Task: estimate the PBEsol result for hexagonal Zr4AlSiC2 in P-6m2, no. 187.
Answer: energy of formation -0.8 eV per atom